cubic SrTiO3 (space group Pm-3m), (211) surface
functional: r2SCAN
remark: may be polar
surface energy γ: 2.59 J m-2